Calculated properties

When Cu2GeSSe2 [Cmc21] is calculated with DFT-PBEsol, the lowest optical phonon at the zone centre (negative if imaginary) is 50.34 cm⁻¹, the mean lattice thermal conductivity at 300 K is 6.066 W/(m K) and the mean lattice thermal conductivity at 300 K with a single isotope of each element is 6.141 W/(m K).